When the reaction O-TiCl3* + H2O → O-TiCl2(OH)* + HCl (co-reactant's ligand exchange; following O-H* + TiCl4 → O-TiCl3* + HCl; the grafted Ti is bonded to one O and one OH of the surface) on amorphous HfO2 with a surface OH density of 6.7 nm⁻² (simulation cell of area 1.19 nm²) is calculated with HSE06-D3(BJ)//r2SCAN+rVV10 (remark: one patch of a glass that a learned potential made), the computed pre-reaction bandgap of the thin slab with surface states included is 3.99 eV, the energy of the slab's highest occupied state with respect to vacuum prior to reaction is -7.65 eV, the position of the initial slab's lowest empty electronic state relative to E_vac is -3.66 eV, the computed gap between the highest occupied and lowest unoccupied levels of the reacted thin slab (surface states included, any gaseous product removed) is 4.05 eV, the ε_HOMO of the product slab relative to the vacuum level after removal of any volatile product is -7.47 eV and the vacuum-referenced LUMO level of the slab after the step and desorption of any gaseous product is -3.42 eV.
We ran r2SCAN on HSE06 geometries on a defect pair of a Ga atom occupying a Sn lattice site and a Zn atom occupying a Sn lattice site in rutile tin dioxide [#136] (charge -2, spin 1/2, about Cs symmetry, nucleus: Sn with 6 O at 1.99 to 2.11 Å, 3.71 Å from the atom with the most spin) (remark: the isotropic part lacks core polarization) and found that its Fermi contact term of the ¹¹⁹Sn hyperfine interaction is 14.9 MHz and its ¹¹⁹Sn dipolar hyperfine coupling T (A∥ = a_iso + 2T) is -0.43 MHz.
We ran rev-vdW-DF2 on HCHO* → CH2* + O* on Ru(0001) precovered with 2.9 tmm nm⁻² (1.02 nm² cell, tmm: trimethylenemethane) (remark: this method missed its lab check on clean surfaces' barriers; any barrier to entering the layer is left out) and found that its transition-state energy referenced to the vapor-phase reactant is 0.00 eV.
When the reaction B-N + H2S → B-SH + H-N of one molecule with one B-N bond in amorphous sp²-bonded BN (at one 1.48 Å bond picked for a low transition state and for a low product, with the attacked B bonded to 3 N, and the leaving N to 3 B at angles of 102° and 143° to the bond, at the transition state) is calculated with r2SCAN+rVV10 (remark: the glass is a bond-switching model; the highest of 2 saddles), the atoms-in-molecules (AIM) charge on the B undergoing attack is 2.09 e, the atoms-in-molecules (AIM) net charge of the leaving nitrogen is -2.05 e, the Bader charge on the S atom of the molecule is -0.09 e and the AIM charge on the hydrogen atom being transferred is 0.13 e.
When the aqueous oxidation of the Si-Si bond of SiH3-SiH3 (a cluster model of silicon) by H2O2 with H3O⁺ (3 further explicit waters, etchant at 1 mol/L, its parts already together, one-step oxidation) is calculated with r2SCAN-D4/SMD//B3LYP-D4 (remark: this method missed its lab check; another saddle is lower in this method), the overall free-energy barrier ΔG‡ (25 °C, largest climb from the reactants or any earlier minimum) is 98.3 kJ mol⁻¹ and the common logarithm of the transition-state theory (TST) rate per bond per second with 1 molar pre-associated etchant at 25 °C is -4.4.
We ran LAK + Landauer transport on Mg solute at the Σ5 (310)[001] STGB in bcc W (occupying W lattice sites, 3.15 solutes per nm²) (remark: the same calculation in r2SCAN missed its lab check on pure metals' clean boundaries; may not be converged) and found that its additional specific resistance due to the solute is 0.78 fΩ m², its RA is 2.07 fΩ m², its average electron reflection coefficient is 61.3 % and its ballistic Landauer conductance per unit area is 0.2967 ×10¹⁵ S/m².
When the reaction RhCl(PF3)2* → Rh(PF3)2* + Cl* on Rh(111) precovered with 5.1 C2H5 per nm² (1.57 nm² cell) is calculated with RPBE//rev-vdW-DF2 (remark: the barrier may be too high, as the path starts above the reactants' lowest state; no saddle was found on the path), the maximum energy along the proposed reaction path, relative to the gas-phase reactant is 1.37 eV and the shift in the gas-referenced energy maximum of the proposed path relative to the clean surface is 2.98 eV.
We ran r2SCAN on HSE06 geometries on a defect pair of a Zr atom occupying an Al lattice site and a missing Al atom in aluminum nitride (AlN) (charge +1, spin 3/2, about Cs symmetry, nucleus: Al with 4 N at 1.85 to 1.89 Å, 3.83 Å from the atom with the most spin, mean of 2 alike) (remark: the ground state is unsure) and found that its ²⁷Al quadrupolar coupling constant is -5.76 MHz and its spin density integrated over the atom's Voronoi cell is -0.002 electrons.
When a defect pair of a W atom occupying an In lattice site and a missing In atom in bixbyite indium(III) oxide (charge +1, spin 1/2, on the In site with 6 O at a mean 2.18 Å and the In site with 6 O at a mean 2.19 Å, about C1 symmetry, nucleus: In with 6 O at 2.13 to 2.22 Å, 4.15 Å from the atom with the most spin) is calculated with r2SCAN on HSE06 geometries (remark: this charge is never the stable one), the e²Qq/h of ¹¹⁵In is 156 MHz and the spin density integrated over the atom's Voronoi cell is 0.000 electrons.
We ran r2SCAN molecular dynamics on one impact of a neutral 25 eV Ar atom on α-quartz SiO2(0001) bearing 9.7 nm⁻² geminal silanols, OH-to-F exchanged at 9.7 nm⁻² (impinging along the normal, aimed 0.1 Å from the highest Si, with the line 0.91 Å from an F atom 1.3 Å over the top and 0.10 Å from an Si atom in the top level, surface at 0 K, depths below the host's highest atom (above it negative)) (remark: one trajectory, not a mean) and found that its projectile–nearest-atom separation at 63.9 fs is 2.53 angstrom, its projectile–nearest-atom separation at 127.5 fs is 2.85 angstrom, its projectile–nearest-atom separation at 210.1 fs is 3.24 angstrom, its projectile–nearest-atom separation at 251.5 fs is 3.16 angstrom and its projectile–nearest-atom separation at 334.7 fs is 3.47 angstrom.
We ran r2SCAN on a defect pair of a Be atom occupying a Ga lattice site and a Mg atom occupying a Ga lattice site in gallium nitride (GaN) (net magnetization 1 μB (q = -1), 0 μB (q = -2)) (remark: the pair isn't bound at some charges; this method missed its lab check) and found that its transition level ε(1−/2−) measured from the VBM is 0.55 eV and its transition level ε(1−/2−) measured down from the CBM is 1.82 eV.
We ran LAK ΔSCF on r2SCAN geometries on the O atom (of those within 4 Å) whose 1s level changes most at an O vacancy (charge +2) in amorphous gallium zinc oxide with an atomic Ga:Zn ratio of 1:5 (remark: not checked against measurements; a learned potential made the glass; some sites include a lasting rearrangement of the glass) and found that its O 1s binding energy shift scatter (1σ, 29 sites) is 0.46 eV.
We ran PBEsol on r2SCAN geometries on potassium interstitial in amorphous Hf41Si11N48 (relaxed from the largest voids, site-averaged) (remark: the same calculation in r2SCAN missed its lab check; a learned potential made the glass; other atoms move most in some hops; single hops understate the barrier to diffusion) and found that its smallest single-jump activation barrier is 0.94 eV and its solution energy at the easiest hop's saddle against bulk K is 2.30 eV.
When the elementary step MoOCl3* → MoOCl2* + Cl* on NH-covered Mo(110) with 10.7 preadsorbed NH per nm² (A = 1.12 nm²) is calculated with RPBE//rev-vdW-DF2 (remark: the layer rearranges into a higher form than its reference, and a lower one may exist; it may split as it lands), the barrier height from the adsorbed reactant to the transition state is 0.27 eV.
We ran transition-state theory on r2SCAN+rVV10 on a single Hf adatom at an A step (with a square microfacet) of Ag(111) (remark: this method missed its lab check on barriers; the adatom is metastable, as it's lower once it enters or rearranges the surface; the prefactor is assumed, and may be tenfold off; only a scale, as the barrier is under 3 kT) and found that its k_ex,down per path (T = 25 °C) is 8.6e+11 s⁻¹, its k_ex,down per path (T = 100 °C) is 9.4e+11 s⁻¹, its k_ex,down per path (T = 250 °C) is 1e+12 s⁻¹ and its k_ex,down per path (T = 400 °C) is 1.1e+12 s⁻¹.
We ran harmonic transition-state theory on optB88-vdW//rev-vdW-DF2 on the reaction SiHN(C(CH3)(NCH3))(CH3)* → Me-amd* + SiH* on Ni/Si-terminated NiSi(010) (axes b < a < c) (Me-amd: N,N'-dimethylacetamidinate) (remark: the same calculation in rev-vdW-DF2 missed its lab check on barriers) and found that its log₁₀ of the forward rate constant k_f (s⁻¹) at 200 °C is 8.6, its log₁₀ of the forward rate constant k_f (s⁻¹) at 300 °C is 9.5, its log₁₀ of the forward rate constant k_f (s⁻¹) at 400 °C is 10.1 and its log10 k_b (s⁻¹ per site, unit coverages) at 300 °C is 3.6.
We ran DD-PBE0 on Cl_O in a-InGaZnO4 (cooling rate 270 K/ps) (remark: a learned potential made the glass; not checked against measurements) and found that its standard deviation over sites of the Fermi level, counted upwards from the conduction band minimum, at which the ion takes two electrons and parts into a neutral O vacancy and a distant ion (charge +1) is 0.39 eV.
When F on Te's site next to a vacancy of Cd in zinc-blende CdTe [F-43m] (charge -1) is calculated with r2SCAN (remark: such values missed their lab check, which had only other elements), the mean initial-state Cd 3d binding energy shift of 2 atoms at 2.9 Å from the defect centre, relative to the pristine crystal is -0.40 eV, the initial-state Te 3d core-level binding energy shift relative to the pristine crystal for an atom 3.7 Å from the defect center is -0.75 eV, the mean initial-state Te 3d binding energy shift of 2 atoms at 3.9 Å from the defect centre, relative to the pristine crystal is -0.73 eV, the initial-state Cd 3d core-level binding energy shift relative to the pristine crystal for an atom 3.9 Å from the defect center is 0.20 eV, the initial-state Te 3d core-level binding energy shift relative to the pristine crystal, averaged over 2 atoms at 4.5 Å from the defect center (lower value of 2 inequivalent site types at that distance) is -0.26 eV and the initial-state Te 3d core-level binding energy shift relative to the pristine crystal, averaged over 2 atoms at 4.5 Å from the defect center (higher value of 2 inequivalent site types at that distance) is -0.18 eV.
We ran HSE06-D3(BJ)//r2SCAN+rVV10 on the reaction Si(SiH3)4(g) → Si(SiH3)3* + SiH3* (dissociative adsorption) at two bonded surface atoms (bare Si and bare Si) on Si(110) (rest of the surface covered with H) (simulation cell of area 1.25 nm²) (remark: its k-points omit Γ, so the gap may be too wide) and found that its computed pre-reaction bandgap of the thin slab with surface states included is 1.40 eV, its energy of the slab's highest occupied state with respect to vacuum prior to reaction is -5.37 eV, its position of the initial slab's lowest empty electronic state relative to E_vac is -3.97 eV, its computed transition-state bandgap of the thin slab with surface states included is 1.80 eV and its computed final-state thin-slab band gap (products adsorbed, surface states included) is 2.48 eV.
We ran r2SCAN + T-matrix and Boltzmann transport on an Al interstitial in gallium phosphide (GaP) (defects of charge +1 at 1 × 10²⁰ cm⁻³, no scattering by free electrons or holes) (remark: this method missed its lab check on dopants that give free carriers; the defect's scattering is probably a little low) and found that its ⟨τ_ph-def⁻¹⟩ at 0.5 THz is 0.023 ns⁻¹, its ⟨τ_ph-def⁻¹⟩ at 1 THz is 0.54 ns⁻¹, its ⟨τ_ph-def⁻¹⟩ at 1.5 THz is 7.6 ns⁻¹, its ⟨τ_ph-def⁻¹⟩ at 2 THz is 180 ns⁻¹ and its ⟨τ_ph-def⁻¹⟩ at 3 THz is 92 ns⁻¹.
We ran HSE06 on r2SCAN geometries on an O atom (neighbours Ga at 1.86 Å (which has 3 O), Ga at 1.87 Å (4 O), Ga at 2.06 Å (5 O); 2.69 Å from the defect) at an O vacancy with one H 3.6 Å away (charge 0; as H on metal; the missing O was bonded to 2 Ga and 1 Zn; the metals nearest to the vacant site are Ga at 1.6 Å, Ga at 1.8 Å, Zn at 2.1 Å, Ga at 3.2 Å and Ga at 3.3 Å) in amorphous gallium zinc oxide with an atomic Ga:Zn ratio of 2:1 (remark: not checked against measurements; a learned potential made the glass; this form is never the stable one in HSE06) and found that its one-third of the trace of the ¹⁷O hyperfine tensor is -48.8 MHz, its oxygen-17 principal hyperfine parameter A of smallest magnitude is -35.0 MHz, its intermediate-magnitude principal value of the ¹⁷O hyperfine tensor is -35.7 MHz and its ¹⁷O HFC tensor principal value of greatest magnitude is -75.6 MHz.
When an In atom (bonded to 6 O; 3.68 Å from the defect) at interstitial H (charge -1; as H on metal; nearest metals Ga at 1.9 Å, Ga at 2.0 Å, In at 2.0 Å, Zn at 2.6 Å and In at 3.3 Å) in amorphous multicomponent oxide with In, Ga and Zn cations in a mole ratio of 2:3:1 is calculated with r2SCAN (remark: such values missed their lab check, which had only other elements; a learned potential made the glass; usually not the lowest form at this charge), the ¹¹⁵In quadrupolar coupling constant C_Q is 103 MHz and the η_Q is 0.50.
When Be on In's site next to Se on P's site in zinc-blende InP [F-43m] (in its lowest form at each charge) is calculated with HSE06, the defect relaxation volume for q = 0 is -17.6 Å^3, the dE_f/dε for biaxial strain in the (001) plane, tension positive, q = 0 is 71 meV/%, the rate of change of the formation energy with uniaxial-stress tensile strain along [110], q = 0, lowest value over orientations is 30 meV/% and the strain derivative of the defect formation energy for uniaxial stress along [110] (tensile strain positive), charge state 0, maximum over defect orientations is 40 meV/%.
We ran r2SCAN+rVV10 on a 5-atom rhenium nucleus on the clean NiAl(110) surface (lowest-energy structure lying parallel to the surface) and found that its shortest Re-Re distance in the cluster is 2.33 angstrom, its d_min to surface Ni is 2.36 angstrom, its net atomic charge summed over the cluster, Bader method is -2.68 e, its total Hirshfeld spin moment of the cluster is 1.3 Bohr magnetons and its adhesion energy from a single-point free-cluster reference at the supported geometry (positive if bound) is 14.07 eV.
When a defect pair of an Al atom occupying a Ti lattice site and an Y atom occupying a Ti lattice site in anatase (titanium dioxide) (charge -1, spin 1/2, about Cs symmetry, nucleus: O with 1 Al at 1.89 Å and 2 Ti at 1.89 to 1.99 Å, 2.64 Å from the atom with the most spin, mean of 2 alike) is calculated with r2SCAN on HSE06 geometries (remark: this charge is never the stable one), the electric quadrupole interaction constant eQV_zz/h of O-17 is -0.92 MHz and the spin density integrated over the atom's Voronoi cell is 0.043 electrons.
When an O atom (neighbours Zn at 1.97 Å (which has 4 O), Zn at 1.98 Å (4 O), Zn at 2.00 Å (4 O), Zn at 2.02 Å (4 O)) in amorphous indium zinc oxide with an atomic In:Zn ratio of 1:2 (defect-free, melt-quenched sample 1, broadened by 1 eV, energy scale aligned to the experimental peak of ZnO) is calculated with LAK with a full core hole on r2SCAN geometries (remark: not checked against measurements; a learned potential made the glass), the O K-edge absorption cross section at the 1st of 2 peaks is 1.08 Mb and the oxygen K-edge photoabsorption cross section at peak 2 of 2 is 1.12 Mb.
We ran r2SCAN ΔSCF on an O atom (of a hydroxyl; neighbours Ga at 1.96 Å (which has 6 O), Zn at 2.01 Å (4 O), Ga at 2.13 Å (5 O); H at 0.983 Å; 0.98 Å from the defect) at interstitial H (charge -1; as a hydroxyl; nearest metals Zn at 2.4 Å, Ga at 2.4 Å, Ga at 2.4 Å, Ga at 2.5 Å and Ga at 2.7 Å) in amorphous multicomponent oxide with In, Ga and Zn cations in a mole ratio of 1:4:1 (remark: a learned potential made the glass; metals trap two of the electrons, and in HSE06 such forms are almost never as stable as charge +1; includes a lasting rearrangement of the glass; without the cell's charged background, about 0.2 eV higher per unit of positive charge) and found that its E_B(O 1s) − ⟨E_B(O 1s, defect-free film)⟩ is 0.77 eV.
When a Zr atom (bonded to 6 O at 2.01 to 2.18 Å; 2.7 Å from the defect's centre; 3.0 Å into the amorphous ZrO2 from the interface) at interstitial H (charge +1; 4.1 Å into the amorphous ZrO2 from the interface) in a stack of all-amorphous ZrO2-on-Al2O3 stack is calculated with PBEsol ΔSCF on HSE06 geometries (remark: atoms' shifts narrowly missed their lab check; one small model of the interface), the Zr 3d chemical shift from the average binding energy in the bulk-like region of the amorphous ZrO2 in the absence of the defect is 0.08 eV, the initial-state contribution to the Zr 3d core-level shift relative to the mean line position inside defect-free amorphous ZrO2 is -0.05 eV and the core-hole screening part of the zirconium 3d XPS peak shift from the mean position inside the defect-free amorphous ZrO2 layer is 0.13 eV.
We ran ωB97M-V//r2SCAN+rVV10 on AsH3 on Ge(100)-(2×1) where every dimer carries one OH on one atom and one H on the other, the OH always on the same side of the row (molecular adsorption, coverage 0.78 nm⁻²) (remark: not checked against measurements) and found that its E_slab+ads − E_slab − E_ads,free is -0.33 eV.
When anatase TiO2 with 1 Zn for Ti and 2 Ta for Ti in 16 formula units (lowest arrangement found, stress-free, space group P-4m2, the ideal anatase cell's axes a ≤ b) is calculated with PBEsol on r2SCAN+rVV10 geometries (remark: this method missed its lab check), the ε_∞,aa is 6.50, the ε^∞_bb is 6.50 and the electronic (ion-clamped) permittivity along c is 5.87.
When a Si vacancy near the interface of SiO2 on Si0.75Ge0.25(110) strained to Si (6.5 Å into the Si0.75Ge0.25 from interface 2, at a site bonded to 2 Ge + 2 Si) is calculated with HISS (remark: one site in one model; the same calculation in HSE06 missed its lab check), the Fermi level position above the Si0.75Ge0.25 VBM where the stable charge state changes between +1 and 0 is 0.00 eV and the Fermi level position above the Si0.75Ge0.25 VBM where the stable charge state changes between 0 and -1 is 0.79 eV.
We ran ωB97X-D3(BJ) on gaseous SbH2(NHtBu)⁻ (doublet, anion of: (tert-butylamido)dihydridoantimony) (remark: the ion is at best metastable) and found that its zero-point vibrational energy is 4.040 eV.